First-principles data

- θ-Al2O3 in C2/m, -0.8% biaxial strain in the (001) plane: rigid-ion Morse (force field) ΔE vs. the undeformed cell 1.109 meV per atom, average in-plane normal stress (+ tensile, − compressive) -2.446 GPa